Simulation summary

When a (101)-oriented intermetallic Sc4NbCo5 surface (space group P4/mmm) (12.1 Å thick layer) is calculated with r2SCAN, the surface energy γ is 2.26 J/m2.

When the (010) facet of indium bismuth telluride InBiTe (space group Pnma) (8.9 Å thick layer) is calculated with LDA (remark: doubtful: it includes the strain energy of another functional's geometry), the surface energy γ is 0.63 J/m2.

When the (10-10) surface of Hf3PtCu2Zn3 (space group P-62m) (5.9 Å film) is calculated with PET-MAD-S 1.6 (machine-learned potential), the surface energy γ is 2.29 J/m2.

We ran PBEsol on a (110)-oriented intermetallic TiNbPdZn surface (space group P4mm) (7.9 Å thick layer) and found that its surface energy γ is 1.95 J/m2.

When a (11-20)-oriented wurtzite manganese monotelluride surface (space group P6_3mc) (6.6 Å thick layer) is calculated with optB86b-vdW (remark: not the ground state; doubtful: it includes the strain energy of another functional's geometry), the surface energy γ is 0.48 J/m2.

When the (001) facet of titanium tin telluride Ti4SnTe8 (space group F-43m) (16.9 Å thick layer) is calculated with r2SCAN (remark: doubtful), the surface energy γ is 0.18 J/m2.

We ran PBEsol+U+D3(BJ) on the (001) facet of lanthanum copper oxide LaCuO3 (space group P2_1/c) (12.5 Å thick layer) (remark: doubtful: it includes the strain energy of another functional's geometry) and found that its surface energy γ is 1.23 J/m2.

We ran optB88-vdW on the (100) facet of strontium iron boride SrFeB (space group P4/nmm) (5.5 Å thick layer) (remark: doubtful: it includes the strain energy of another functional's geometry) and found that its surface energy γ is 1.54 J/m2.

When the (110) surface of K2Pd3Se4 (space group Fmmm) (8.2 Å film) is calculated with PBEsol, the surface energy γ is 0.78 J/m2.

When the (010) surface of La6CO5 (space group C2/m) (5.5 Å film) is calculated with HISS (remark: doubtful: it includes the strain energy of another functional's geometry), the surface energy γ is 1.20 J/m2.

We ran HSE06 on a (001)-oriented intermetallic CrPd2Au6 surface (space group C2/m) (12.1 Å thick layer) (remark: not the ground state; doubtful: it includes the strain energy of another functional's geometry) and found that its surface energy γ is 1.15 J/m2.

When the (110) facet of zirconium titanium niobium nitride Zr2TiNbN4 (space group P4mm) (4.4 Å thick layer) is calculated with r2SCAN, the surface energy γ is 1.44 J/m2.

We ran optB88-vdW on a (110)-oriented intermetallic FeIr2Rh surface (space group Pmm2) (6.5 Å thick layer) (remark: not the ground state; doubtful: it includes the strain energy of another functional's geometry) and found that its surface energy γ is 2.47 J/m2.

When a (001)-oriented intermetallic FePd2Ni6 surface (space group C2/m) (10.8 Å thick layer) is calculated with EAM (force field), the surface energy γ is 1.64 J/m2.

We ran PET-OMAD-S (machine-learned potential) on the (11-20) facet of hafnium tin carbide Hf6SnC (space group R-3) (12.7 Å thick layer) and found that its surface energy γ is 1.78 J/m2.

We ran EAM (force field) on a (11-20)-oriented intermetallic Co2Ni7 surface (space group P-31m) (8.5 Å thick layer) and found that its surface energy γ is 2.07 J/m2.

When a (100)-oriented intermetallic Ag2Al surface (space group C2/m) (4.9 Å thick layer) is calculated with PET-OMat-S (machine-learned potential), the surface energy γ is 0.84 J/m2.

We ran PBEsol on the (110) facet of SrV2O6 (strontium metavanadate) (space group C2/m) (10.0 Å thick layer) (remark: doubtful: this method may have relaxed the cell to another structure than the given one) and found that its surface energy γ is 0.49 J/m2.

We ran HSE06 on the (100) facet of tantalum gallium nitride Ta4Ga2N (space group Pbam) (3.6 Å thick layer) (remark: doubtful: it includes the strain energy of another functional's geometry) and found that its surface energy γ is 2.62 J/m2.

We ran WC on a (11-20)-oriented intermetallic YScPd2Ga2 surface (space group P-3m1) (6.6 Å thick layer) (remark: doubtful: it includes the strain energy of another functional's geometry) and found that its surface energy γ is 1.70 J/m2.

When a (100)-oriented intermetallic Ir8Cu surface (space group I4/mmm) (8.1 Å thick layer) is calculated with PET-OMat-S (machine-learned potential), the surface energy γ is 2.79 J/m2.

When a (010)-oriented intermetallic NbRh surface (space group P2_1/m) (9.1 Å thick layer) is calculated with PET-OMAD-S (machine-learned potential), the surface energy γ is 2.24 J/m2.

When the (001) surface of MoPt2 (space group Immm) (4.1 Å film) is calculated with r2SCAN, the surface energy γ is 2.61 J/m2.

When the (110) surface of VNbO4 (space group C2/c) (8.8 Å film) is calculated with r2SCAN, the surface energy γ is 1.23 J/m2.